Relaxed structures from a DFT study of an O vacancy near the interface of SiO2 on Si(001) (model 3)

They can include metastable forms and reference structures, such as a clean host or a free molecule. Learned potentials proposed many of the starting structures, and made any amorphous part.

A reaction's end (H7O68Si133, net moment 1 μB), relaxed in HSE06:
208
Lattice="10.8886 0 0 0 10.8886 0 0.5359 0.1607 30.0152" pbc="T T T"
O 2.8 8.159 0.135
O 8.289 2.678 0.249
Si 4.4 4.088 0.607
Si 1.638 7.071 0.581
Si 3.928 9.276 0.601
Si 1.281 1.257 0.708
Si 7.228 1.518 0.747
Si 9.398 3.756 0.821
Si 7.452 7.353 0.795
Si 9.135 9.082 0.762
Si 2.817 5.392 1.831
Si 5.566 8.187 1.946
Si 5.663 2.74 2.037
Si 8.312 5.492 1.992
Si 0.088 8.179 1.967
Si 2.825 10.886 1.954
Si 8.284 10.825 2.1
Si 10.923 2.604 2.151
Si 4.217 1.359 3.319
Si 1.484 4.068 3.309
Si 4.212 6.74 3.261
Si 1.455 9.54 3.343
Si 6.966 4.131 3.4
Si 9.713 6.768 3.383
Si 6.83 9.545 3.413
Si 9.625 1.256 3.508
Si 2.851 8.133 4.639
Si 2.85 2.719 4.685
Si 0.168 5.414 4.737
Si 5.55 5.447 4.722
Si 8.276 8.149 4.691
Si 5.526 0.027 4.766
Si 8.289 2.72 4.76
Si 0.142 10.832 4.805
Si 1.501 1.359 6.089
Si 6.914 1.376 6.113
Si 4.204 4.075 6.077
Si 9.681 4.059 6.099
Si 1.521 6.797 6.072
Si 6.927 6.803 6.082
Si 4.173 9.501 6.066
Si 9.63 9.482 6.108
Si 8.301 5.428 7.431
Si 0.133 8.134 7.437
Si 5.562 8.171 7.44
Si 2.839 10.872 7.443
Si 0.141 2.702 7.467
Si 5.565 2.736 7.458
Si 2.865 5.443 7.453
Si 8.289 10.885 7.454
Si 9.655 1.348 8.835
Si 4.203 1.361 8.787
Si 1.508 4.069 8.812
Si 6.947 4.083 8.817
Si 4.224 6.806 8.83
Si 9.671 6.774 8.797
Si 1.474 9.512 8.806
Si 6.915 9.537 8.813
Si 8.294 8.143 10.124
Si 2.879 2.718 10.174
Si 8.294 2.722 10.2
Si 5.603 5.446 10.184
Si 11.033 5.419 10.162
Si 2.846 8.177 10.181
Si 5.552 10.923 10.16
Si 11.021 10.867 10.185
Si 1.526 1.345 11.524
Si 4.253 4.077 11.547
Si 1.51 6.766 11.529
Si 6.969 6.811 11.542
Si 9.629 9.485 11.502
Si 4.197 9.581 11.531
Si 6.882 1.389 11.557
Si 9.683 4.084 11.551
Si 10.971 8.086 12.844
Si 5.59 8.223 12.829
Si 8.218 10.83 12.82
Si 11.073 2.708 12.862
Si 2.926 5.449 12.902
Si 8.333 5.454 12.928
Si 5.572 2.767 13.003
Si 2.863 10.921 12.96
Si 9.611 1.309 14.061
Si 1.448 9.433 14.144
Si 1.579 4.053 14.234
Si 4.302 6.889 14.224
Si 9.671 6.793 14.345
Si 6.89 9.522 14.284
Si 4.214 1.4 14.407
Si 6.979 4.165 14.354
Si 10.894 10.757 15.388
Si 8.394 2.673 15.518
Si 2.834 8.17 15.54
Si 11.119 5.389 15.591
Si 5.795 5.773 15.684
Si 8.267 8.188 15.671
Si 5.589 10.895 15.722
Si 3.061 2.978 15.774
O 1.064 0.893 16.106
Si 10.114 3.652 16.776
Si 7.289 1.173 16.941
Si 4.242 4.636 16.884
Si 1.804 6.556 16.904
Si 4.022 9.597 16.945
Si 9.414 9.768 16.907
Si 0.828 2.015 17.248
O 2.342 2.612 17.255
Si 6.95 7.134 17.327
O 3.033 5.611 17.439
O 8.367 10.923 17.44
H 3.102 10.53 17.652
H 9.676 4.058 18.124
O 6.818 2.059 18.232
O 5.067 4.039 18.156
O 1.078 7.202 18.21
O 10.013 9.002 18.227
Si 5.419 8.531 18.461
O 11.214 1.219 18.564
Si 6.356 3.45 18.918
O 7.588 4.51 19.016
Si 10.649 7.711 18.979
O 9.585 6.483 19.065
Si 8.016 6.067 19.275
O 5.993 9.864 19.256
O 4.944 7.518 19.68
Si 10.952 1.298 20.151
O 5.871 3.153 20.412
O 11.117 8.213 20.444
O 9.369 1.264 20.534
O 0.706 2.687 20.622
O 4.668 0.838 20.749
Si 5.676 10.472 20.726
O 0.728 10.857 20.815
O 7.782 6.355 20.883
O 3.281 3.005 21.026
Si 4.735 2.378 21.242
O 1.659 5.042 21.345
Si 4.703 7.733 21.277
O 7.064 10.991 21.334
Si 10.951 9.501 21.406
Si 1.806 3.422 21.536
Si 8.619 0.313 21.618
O 3.174 7.305 21.575
O 4.979 9.297 21.6
O 9.359 9.763 21.59
O 5.689 6.883 22.24
Si 2.383 6.112 22.318
Si 7.161 6.197 22.402
H 9.862 4.578 22.707
O 5.23 2.534 22.775
O 6.982 4.61 22.765
O 0.732 9.19 22.835
O 1.481 2.914 23.03
O 8.754 0.964 23.08
O 3.478 5.229 23.118
O 1.35 6.712 23.395
Si 6.194 3.498 23.649
H 1.915 3.304 23.794
O 9.852 7.593 23.929
Si 0.518 7.996 23.904
Si 8.41 7.066 24.424
Si 8.064 1.182 24.515
O 7.194 2.543 24.478
O 5.283 4.302 24.716
Si 3.881 5.082 24.663
O 7.133 10.78 24.885
O 2.681 4.194 25.307
O 4.009 6.542 25.315
O 8.66 5.77 25.407
O 7.792 8.274 25.366
O 1.016 8.463 25.359
O 9.279 1.381 25.56
H 2.599 10.424 25.621
O 5.336 8.824 25.749
Si 6.818 9.497 25.836
O 0.721 2.657 26.183
Si 4.447 7.636 26.42
Si 1.952 9.335 26.36
Si 2.006 3.532 26.619
Si 10.109 2.219 26.656
O 9.3 3.603 26.936
Si 8.927 5.189 26.9
O 3.099 8.342 26.977
O 3.123 2.594 27.31
O 5.307 4.104 27.414
O 6.925 10.109 27.356
O 5.291 6.801 27.538
O 1.025 9.97 27.524
O 1.607 4.732 27.611
O 10.168 6.001 27.594
O 5.368 1.39 27.734
O 7.566 5.418 27.742
O 10.3 1.196 27.906
Si 4.574 2.775 27.998
Si 5.99 5.431 28.07
Si 6.163 0.159 28.449
Si 0.526 5.511 28.522
Si 10.981 10.764 28.576
O 9.893 9.731 29.202
O 1.329 6.698 29.278
O 5.119 10.117 29.273
H 7.715 7.258 29.379
O 7.217 0.859 29.455
O 4.41 3.083 29.581
O 10.813 4.464 29.581
H 2.368 2.353 29.741
O 5.77 5.322 29.68
O 0.947 0.324 29.867

A reaction's end (H7O68Si133, net moment 1 μB), relaxed in HSE06:
208
Lattice="10.8886 0 0 0 10.8886 0 0.5359 0.1607 30.0152" pbc="T T T"
O 2.839 8.211 0.219
O 8.348 2.745 0.308
Si 4.397 4.155 0.704
Si 1.69 7.125 0.683
Si 3.941 9.341 0.702
Si 1.308 1.282 0.753
Si 7.261 1.628 0.845
Si 7.483 7.404 0.804
Si 9.172 9.132 0.763
Si 9.483 3.785 0.901
Si 2.831 5.44 1.926
Si 2.831 0.043 2.037
Si 8.353 5.542 1.999
Si 0.103 8.234 2.011
Si 5.602 8.223 1.978
Si 5.68 2.814 2.115
Si 8.312 10.867 2.117
Si 0.066 2.599 2.23
Si 4.244 6.787 3.308
Si 4.238 1.405 3.367
Si 1.5 4.089 3.362
Si 7.004 4.198 3.435
Si 9.731 6.81 3.409
Si 1.461 9.58 3.399
Si 6.86 9.583 3.431
Si 9.635 1.266 3.56
Si 2.866 2.748 4.726
Si 2.862 8.164 4.668
Si 8.288 8.18 4.709
Si 5.543 0.051 4.784
Si 8.298 2.749 4.78
Si 0.17 5.439 4.759
Si 5.573 5.489 4.756
Si 0.146 10.852 4.856
Si 1.509 1.385 6.111
Si 6.921 1.401 6.123
Si 4.22 4.105 6.093
Si 9.687 4.083 6.113
Si 1.528 6.817 6.082
Si 6.94 6.841 6.101
Si 4.184 9.529 6.078
Si 9.632 9.497 6.133
Si 8.299 5.447 7.431
Si 11.019 8.14 7.441
Si 5.561 8.193 7.445
Si 2.841 10.888 7.447
Si 0.14 2.72 7.473
Si 5.563 2.749 7.46
Si 2.865 5.458 7.455
Si 8.284 10.901 7.458
Si 4.199 1.375 8.782
Si 9.651 1.36 8.824
Si 1.506 4.081 8.805
Si 6.944 4.095 8.801
Si 4.22 6.821 8.817
Si 9.665 6.783 8.791
Si 1.47 9.522 8.79
Si 6.909 9.553 8.809
Si 11.016 5.417 10.141
Si 8.281 8.148 10.107
Si 5.54 10.928 10.144
Si 2.864 2.721 10.159
Si 8.281 2.727 10.171
Si 5.59 5.447 10.154
Si 2.83 8.179 10.155
Si 11.011 10.868 10.16
Si 1.505 1.343 11.494
Si 6.873 1.394 11.521
Si 4.24 4.08 11.512
Si 9.665 4.077 11.519
Si 1.488 6.765 11.488
Si 6.952 6.801 11.504
Si 9.62 9.489 11.471
Si 4.175 9.581 11.492
Si 11.037 2.691 12.827
Si 2.886 5.436 12.847
Si 10.95 8.074 12.799
Si 5.555 8.202 12.766
Si 8.212 10.84 12.775
Si 8.305 5.434 12.883
Si 2.834 10.908 12.914
Si 5.553 2.758 12.953
Si 9.588 1.305 14.051
Si 4.241 6.88 14.149
Si 1.418 9.421 14.096
Si 1.542 4.036 14.174
Si 6.869 9.508 14.179
Si 4.187 1.388 14.333
Si 6.955 4.139 14.304
Si 9.648 6.769 14.28
Si 10.863 10.722 15.354
Si 8.357 2.662 15.51
Si 11.086 5.367 15.532
Si 2.798 8.16 15.49
Si 5.712 5.732 15.567
Si 8.228 8.172 15.553
Si 5.563 10.862 15.602
Si 3.017 2.946 15.694
O 1.047 0.798 16.127
Si 10.12 3.614 16.727
Si 4.176 4.602 16.795
Si 1.764 6.537 16.839
Si 9.365 9.711 16.835
Si 7.234 1.095 16.851
Si 4.003 9.611 16.852
Si 6.851 7.114 17.119
Si 0.817 1.975 17.21
O 2.328 2.573 17.186
O 2.984 5.582 17.366
O 8.323 10.868 17.366
H 3.103 10.558 17.565
O 6.643 1.886 18.147
O 4.959 3.945 18.057
H 9.799 4.008 18.11
O 1.031 7.163 18.149
O 9.952 8.941 18.156
Si 5.368 8.514 18.354
O 11.192 1.266 18.566
O 7.555 4.328 18.567
Si 6.277 3.338 18.748
Si 7.93 5.902 18.839
O 9.498 6.384 18.83
Si 10.559 7.62 18.876
O 6.016 9.774 19.207
O 4.733 7.518 19.5
Si 10.929 1.206 20.151
O 5.882 3.142 20.291
O 7.449 6.11 20.362
O 10.963 8.054 20.382
O 9.342 1.163 20.528
O 4.703 0.803 20.656
Si 5.66 10.394 20.669
O 0.674 10.693 20.681
O 0.709 2.527 20.764
O 3.3 2.969 20.952
Si 4.764 2.346 21.145
Si 4.555 7.677 21.11
Si 10.892 9.365 21.328
O 7.034 10.878 21.347
O 1.618 4.917 21.466
O 3.044 7.239 21.485
O 4.882 9.225 21.486
Si 8.594 0.211 21.618
Si 1.849 3.3 21.594
O 9.319 9.656 21.585
Si 7.02 6.039 21.913
O 5.564 6.745 21.957
Si 2.347 6.061 22.348
O 6.958 4.557 22.58
O 5.254 2.499 22.681
H 8.003 6.816 22.673
O 0.741 9.104 22.73
O 8.773 0.865 23.075
O 1.695 2.754 23.101
O 3.517 5.286 23.149
O 1.34 6.684 23.441
Si 6.219 3.476 23.54
H 2.093 3.223 23.837
Si 0.667 8.059 23.953
O 10.028 7.764 24.334
O 7.246 2.548 24.366
Si 8.14 1.21 24.509
O 5.354 4.283 24.644
Si 3.987 5.128 24.673
Si 8.631 7.359 25.021
O 7.269 10.824 25.029
O 1.418 8.656 25.236
O 4.201 6.571 25.348
O 2.786 4.27 25.355
O 9.364 1.524 25.512
O 8.825 5.89 25.713
O 5.64 8.79 25.781
H 2.844 10.652 25.84
O 8.228 8.55 26.079
Si 7.007 9.624 26.09
O 0.777 2.754 26.165
Si 4.653 7.676 26.439
Si 2.196 9.461 26.402
Si 2.038 3.639 26.637
Si 10.197 2.264 26.666
O 3.339 8.448 26.988
O 9.401 3.617 27.097
Si 8.995 5.188 27.157
O 3.089 2.69 27.403
O 5.265 4.206 27.48
O 1.148 9.935 27.549
O 1.601 4.855 27.591
O 5.436 6.865 27.611
O 6.908 10.293 27.551
O 10.412 1.17 27.848
O 5.324 1.507 27.818
O 7.598 5.32 27.94
O 10.152 6.035 27.929
Si 4.535 2.885 28.081
Si 6.02 5.469 28.183
Si 6.108 0.322 28.595
Si 11.084 10.76 28.566
Si 0.613 5.533 28.665
O 9.976 9.756 29.205
O 1.432 6.725 29.372
H 7.722 7.322 29.391
O 5.072 10.265 29.397
O 7.167 1.03 29.569
O 4.39 3.179 29.665
O 11.031 4.415 29.724
H 2.397 2.41 29.825
O 5.753 5.398 29.783
O 1.023 0.353 29.863
